When a Zn atom (bonded to 4 O; 3.49 Å from the defect) at an O vacancy with one H 2.5 Å away (charge -1; as H on metal; the missing O was bonded to 1 Ga and 2 Zn; the metals nearest to the vacant site are Ga at 1.6 Å, Zn at 1.7 Å, Zn at 2.2 Å, Ga at 2.9 Å and Ga at 3.3 Å) in a-GaZnO (Ga:Zn = 1:1) is calculated with LAK on r²SCAN geometries (remark: such values missed their lab check; a learned potential made the glass; metals trap two of the electrons), the ⁶⁷Zn quadrupole coupling constant (C_Q) is 23.9 MHz.
We ran DFT-r2SCAN on an unsupported nanowire of diameter 0.76 nm with its axis along [001], made of dinickel silicide (Ni<sub>2</sub>Si) in Pnma (30 atoms/cell, cell formula Ni<sub>20</sub>Si<sub>10</sub>) (remark: this method missed its lab check on elements' work functions; magnetic here, unlike the bulk, perhaps spuriously) and found that its WF is 4.70 eV.
We ran DD-r²SCAN on an Au<sub>Zn</sub> center in zinc selenide (ZnSe) (lowest formation energy configuration for each q) (remark: not checked against measurements) and found that its one third of the trace of the isotropic elastic dipole tensor, Tr(P)/3, in the -1 charge state with the Fermi energy at the valence-band edge (positive if the defect expands the lattice) is 2.3 eV.
We ran LAK on r²SCAN geometries on an O atom (bonded to 1 In and 2 Zn; to 1 In and 3 Zn without the defect; 3.16 Å from the defect) at an O vacancy holding one H (charge -1; as H on metal; the missing O was bonded to 3 In and 1 Zn; nearest metals In at 2.0 Å, In at 2.1 Å, Zn at 2.4 Å, Zn at 3.2 Å and Zn at 3.2 Å) in amorphous indium gallium zinc oxide with an atomic ratio of In:Ga:Zn = 2:1:3 (remark: such values missed their lab check; a learned potential made the glass; it may ionize in a larger cell; metals trap two of the electrons, and in HSE06 such forms are almost never as stable as charge +1; includes a lasting rearrangement of the glass) and found that its ¹⁷O quadrupolar coupling constant C_Q is 1.92 MHz.
We ran r²SCAN+rVV10 on the band of the Ru-O stretch of O bonded to two Ir and Ru (one mode per cell) at the reacting site after the step RuCp2 → Ru(C5H5)* + C5H5* on O/Ir(111) at θ = 1/4 ML, fcc hollow sites, (2×2) (A<sub>cell</sub> = 1.0 nm²) (remark: the product may have lower forms) and found that its average bond length for the stretching mode is 1.983 angstrom and its Cartesian force constant of the bonded pair projected onto the bond axis is 8.1 eV/Å².
We ran r²SCAN on r²SCAN+rVV10 geometries on an O atom (in OH; bonded to H, and to 3 Ti of the surface) of the adsorbed product of the step H2O → OH* + H* (H2O dissociates at a bond to H) on clean Ti(0001) surface (adsorbed at a surface density of 0.84 × 10¹⁴ per cm²) (remark: the product may have lower forms) and found that its O Bader charge (ground state) is -1.42 e, its Bader charge of O with the core hole (hole charge included) is -0.99 e and its Bader electron gain ΔN of the adsorbate in response to core ionization (overestimates the transferred charge) is 0.41.
When the gas-phase dissociative electron attachment e⁻ + GaCl2(hfac) → GaCl2 + hfac⁻ (hfac: hexafluoroacetylacetonato) is calculated with r²SCAN-D4//ωB97X-D3(BJ) (remark: not checked against measurements), the 0 K thermochemical threshold energy is 0.31 eV.
We ran DFT-HSE06 on an O<sub>As</sub> center in gallium arsenide (GaAs) (M<sub>tot</sub> = 1 μ_B at q = 0, M<sub>tot</sub> = 0 μ_B at q = -1) (remark: one charge is never the lowest (negative U); one vibration describes it poorly; from an extrapolated curve; such values missed their lab check) and found that its Huang–Rhys factor on the q = 0 potential energy surface, starting from the q = -1 structure is 64.
When the (CH<sub>3</sub>)<sub>3</sub>CNH<sub>2</sub>* → CH<sub>3</sub>C(CH<sub>2</sub>)(CH<sub>3</sub>)NH<sub>2</sub>* + H* step on the (0001) facet of Ru precovered with 1.3 DMPD per nm² (1.59 nm² cell, dmpd: 2,4-dimethylpentadienyl) is calculated with r²SCAN+rVV10//rev-vdW-DF2 (remark: the same calculation in rev-vdW-DF2 missed its lab check on clean surfaces' barriers), the E<sub>TS</sub> − E<sub>IS</sub>, with the adsorbed reactant as initial state is 0.61 eV.
When the aqueous oxidation of the Si-H bond of SiH2(CH3)-H (a cluster model of hydrogen-rich SiC or SiCO) by H2O2 (3 further explicit waters, etchant at 1 mol/L, one-step oxidation) is calculated with ωB97M-V/SMD//B3LYP-D4 (remark: this method missed its lab check), the electronic complexation energy (reactant complex minus separated reactants) is -13.9 kJ mol⁻¹, the electronic energy of the transition state relative to the separated reactants (Si-O forms, H-O forms, Si-H breaks and O-O breaks) is 102.0 kJ/mol and the electronic energy of the product complex relative to the isolated reactants is -457.7 kJ mol⁻¹.
When the [TeO<sub>2</sub>F(OH)]²⁻ anion in water (seesaw, S = 0) is calculated with ωB97M-V/SMD//B3LYP-D4 with 12 explicit outer waters, the total outer-water charge (IAO) is -0.72 e.
When a Mn<sub>In</sub> center in Al<sub>3</sub>InP<sub>4</sub> in P-43m (ordered alloy, under the most favorable growth conditions for the defect, Δμ_Mn = -0.71 eV and Δμ_In = -0.25 eV relative to the elemental phases) is calculated with r²SCAN with HSE06 band edges (remark: not checked against measurements), the defect formation energy at the valence band maximum (q = +2) is 0.93 eV, the defect formation energy at the valence band maximum (q = +1) is 0.82 eV, the defect formation energy at the valence band maximum (q = 0) is 1.23 eV, the defect formation energy at the valence band maximum (q = -1) is 1.99 eV and the formation energy ΔE<sub>f</sub> with the Fermi level at the center of the bandgap is 0.79 eV.
We ran HSE06 on r²SCAN+rVV10 geometries on Al<sub>0.75</sub>Sc<sub>0.25</sub>N in the flat-layer P6_3/mmc-type hexagonal structure (planarity imposed), with Mg on 8.33% and Zr on 8.33% of cation sites (cell and ions relaxed to zero stress, single Al<sub>28</sub>Sc<sub>12</sub>Zr<sub>4</sub>Mg<sub>4</sub>N<sub>48</sub> SQS cell) (remark: this method missed its lab check) and found that its theoretical energy band gap (counting any defect levels) is 2.45 eV.
When Ir on Ge's site in diamond-cubic Ge in Fd-3m is calculated with DD-RSH-CAM (remark: an unsure finite-size correction; unreliable, as a larger cell changes the relaxation energy greatly; this method missed its lab check on levels), the Franck–Condon relaxation energy on electron trapping by the 0 charge state is 0.28 eV.
When a free-standing 1.25 nm diameter [0001] nanowire of Pd2Al3 in P-3m1 (40 atoms per repeat, as Al24Pd16) is calculated with RPBE on rescaled r²SCAN geometries (remark: not checked against measurements), the energy ΔE above the bulk crystalline phase (T = 0 K) is 0.415 eV/atom and the excess energy per unit nominal surface area at 0 K is 1.27 J m-2.
We ran rev-vdW-DF2 on an ordered monolayer of the alcohol C18H38O (R-OH → RO* + H*, R = octadecyl, H* on a surface anion) on bare tetragonal SrTiO3(001), TiO2-ended (3.3 × 10¹⁴ molecules/cm², 1 per cell) (remark: this kind of calculation missed its lab check; such tilts were far too large) and found that its tilt angle of the tails relative to the surface normal is 54 deg.
We ran LAK on r²SCAN geometries on a Zn atom (bonded to 4 O; 2.97 Å from the defect) at interstitial H (charge +1; as a hydroxyl; nearest metals Zn at 2.4 Å, Ga at 2.4 Å, Zn at 2.6 Å, In at 2.7 Å and Ga at 2.8 Å) in amorphous indium gallium zinc oxide with an atomic ratio of In:Ga:Zn = 1:1:4 (remark: such values missed their lab check; a learned potential made the glass; includes a lasting rearrangement of the glass) and found that its ⁶⁷Zn quadrupole coupling constant (C_Q) is 11.7 MHz.
We ran LC-ωPBE-D3(BJ)/SMD//B3LYP-D4 on the aqueous cleavage of the Si-O bond of Si(OH)2F-OSiH3 (a cluster model of SiO2) by H3PO4 (2 further explicit waters, etchant at 1 mol/L, associative path) (remark: this method missed its lab check) and found that its maximum Gibbs energy rise from the reactants or any minimum to a later transition state at 25 °C is 50.8 kJ mol⁻¹ and its per-bond log10 TST rate (rate in s⁻¹) for 1 M etchant at T = 25 °C is 3.9.
When a V<sub>B</sub> center in h-boron nitride in P6<sub>3</sub>/mmc (at the measured lattice, charge 0, spin 1/2, about C2v symmetry, nucleus: B with 3 N at 1.41 to 1.46 Å, 2.96 Å from the atom with the most spin, mean of 2 alike) is calculated with r²SCAN on HSE06 geometries (remark: may be spin-contaminated; in a test radical the isotropic part was over 25% off the all-electron value), the isotropic ¹¹B hyperfine coupling constant is 13.8 MHz and the dipolar hyperfine coupling T of ¹¹B (A∥ = a<sub>iso</sub> + 2T) is -5.89 MHz.
We ran DFT-r2SCAN on a single F-for-O substitution in an amorphous oxide with cation composition In:Ga:Zn = 1:3:6 (q = +1, fluoride, d(F–Ga) = 1.91 Å, d(F–Zn) = 2.02 Å, 2.41 Å) (remark: a learned potential made the glass) and found that its highest local vibrational mode frequency of the defect (harmonic, frozen host) is 437 cm-1 and its Bader effective charge of that F is -0.80 e.
We ran r²SCAN+rVV10//rev-vdW-DF2 on the reaction Si2H6* → SiH3SiH2* + H* on Si-terminated PtSi(011) (axes b < a < c) precovered with 6.3 Cl per nm² (1.58 nm² cell) (remark: the same calculation in rev-vdW-DF2 missed its lab check on clean surfaces' barriers) and found that its E<sub>TS</sub> − E<sub>IS</sub>, with the adsorbed reactant as initial state is 0.52 eV and its transition-state level on the energy profile, with the gas-phase reactant as zero is 0.24 eV.
When a Ga atom (bonded to 6 O at 1.86 to 2.15 Å) in a-InGaO (In:Ga = 1:5) (pristine structure from quench run 7) is calculated with LAK on r²SCAN geometries (remark: such values missed their lab check; a learned potential made the glass), the C_Q(⁷¹Ga) is -25.9 MHz.
When a F<sub>i</sub> center in bixbyite indium oxide in Ia-3 (charge -1, C3 symmetry, atom: the defect's F, with 4 In and 6 O as neighbours) is calculated with DFT-r2SCAN, the Einstein frequency along the stiffest axis (all other atoms fixed) is 409 cm-1, the ν̃_E (intermediate-stiffness axis, all other atoms fixed) is 408 cm-1 and the lowest principal Einstein frequency of the atom with the rest of the lattice held fixed is 268 cm-1.
When an O atom (bonded to 3 In and 1 Zn at 1.87 to 2.42 Å) in amorphous indium gallium zinc oxide with an atomic ratio of In:Ga:Zn = 2:1:1 (pristine structure from quench run 8) is calculated with r²SCAN with semicore states (remark: such values missed their lab check; a learned potential made the glass), the ¹⁷O quadrupolar coupling constant C_Q is 2.45 MHz.
We ran DD-r²SCAN on the Sr<sub>Hf</sub>-Sc<sub>Hf</sub> associate in ferroelectric orthorhombic hafnium oxide (lowest formation energy configuration for each q) (remark: not checked against measurements) and found that its relaxation volume in charge state -1 with the Fermi level at the valence band maximum is 13.7 Å³, its relaxation volume of the defect with charge -1, electron chemical potential at the CBM is 11.9 Å³, its dΔE_f/dε for (001) in-plane biaxial strain (positive in tension), q = -1, ε<sub>F</sub> = 0 at the VBM is -197 meV/% and its strain sensitivity of the charged-state formation energy at the VBM, q = -1, uniaxial tensile stress along [100], signed per unit tensile strain is -72 meV/%.
When an O atom (neighbours Ga at 1.87 Å (which has 4 O), Ga at 1.88 Å (4 O), Zn at 1.91 Å (4 O)) in underdense amorphous InGaZnO<sub>4</sub> of density 4.75 g/cm³ (melt-quench model no. 5, without defects, 1 eV smearing, energy calibration from the experimental ZnO peak position) is calculated with r²SCAN with a full core hole (remark: not checked against measurements; a learned potential made the glass), the cross section at the 1st of 3 maxima in the O K-edge NEXAFS spectrum is 1.41 Mb, the cross section at the 2nd of 3 maxima in the O K-edge NEXAFS is 0.93 Mb and the photoabsorption cross-section σ at the 3rd of 3 O K-edge peaks is 0.43 Mb.
We ran r²SCAN+rVV10 on a C atom (in CF; bonded to F, and to O of the surface) of reacted CF2 (split into CHFO (with OH from the slab, with no bond to the surface) and F (on Mg)) on hydroxylated MgO(111), with 13.1 bridging OH per nm² (coverage 1.09 per nm²) (remark: other products may be lower) and found that its interatomic distance between bonded C and F atoms is 1.34 angstrom, its bond length between adsorbate C and surface O is 1.27 angstrom and its Δz above the uppermost heavy atom of the adsorbate-free surface is 2.7 angstrom.
When the reaction Si-O + NH3 → Si-NH2 + H-O of one molecule with one Si-O bond in densified a-SiO<sub>2</sub> (at the bond giving the lowest saddle point located) is calculated with rev-vdW-DF2 on r²SCAN+rVV10 geometries (remark: barely checked against measurements; the glass is a bond-switching model; probably about 0.2 eV too low, to judge by coupled cluster on molecules), the transition-state energy above the molecule's lowest state beside the bond is 0.85 eV.
When an Y<sub>C</sub> center in carbon (C) in Fd-3m (M<sub>tot</sub> = 1 μ_B at q = 0, M<sub>tot</sub> = 0 μ_B at q = -1) is calculated with HISS (remark: such values missed their lab check), the ΔE<sub>rel</sub> at q = 0, initial geometry q = -1 is 0.35 eV, the Huang–Rhys factor on the q = 0 potential energy surface, starting from the q = -1 structure is 12, the energy of the effective phonon mode at charge 0, 1D configuration coordinate for the 0/-1 transition is 29 meV, the ΔE<sub>rel</sub> at q = -1, initial geometry q = 0 is 0.45 eV, the Huang–Rhys factor on the q = -1 potential energy surface, starting from the q = 0 structure is 25 and the energy of the effective phonon mode at charge -1, 1D configuration coordinate for the 0/-1 transition is 18 meV.
When Sb interstitial migration in hafnium nitride (HfN) in Fm-3m is calculated with RPBE on r²SCAN geometries (remark: not checked against measurements), the migration energy for three-dimensional diffusion is 3.44 eV, the dissolution energy of Sb at the rate-limiting saddle point (reference: bulk antimony) is 15.31 eV, the energy of the true interstitial relative to the lowest-energy configuration, in which it occupies a host site is 3.33 eV and the interstitial migration energy E<sub>m</sub> along a path that never takes a substitutional site is 0.21 eV.
When the dissociation of adsorbed CoCl<sub>2</sub> into adsorbed CoCl and Cl on Co/Si-terminated CoSi(100) with 5.1 preadsorbed I atoms per nm² (lateral cell area: 1.17 nm²) is calculated with optB88-vdW//rev-vdW-DF2 (remark: the same calculation in rev-vdW-DF2 missed its lab check on clean surfaces' barriers; the layer rearranges into a higher form than its reference, and a lower one may exist; the search may have missed a lower arrangement of the layer), the E<sub>TS</sub> − E<sub>IS</sub>, with the adsorbed reactant as initial state is 0.51 eV, the E<sub>a</sub> of the reverse step, with the products adsorbed apart as the reference is 0.57 eV, the transition-state level on the energy profile, with the gas-phase reactant as zero is -1.32 eV and the change in transition-state energy from the clean surface, with both energies relative to the gas is 1.90 eV.
When an O atom (bonded to 1 In and 2 Ga at 1.89 to 2.10 Å) in a-InGaO (In:Ga = 1:1) (pristine structure from quench run 6) is calculated with LAK on r²SCAN geometries (remark: such values missed their lab check; a learned potential made the glass), the ¹⁷O quadrupolar coupling constant C_Q is 5.58 MHz.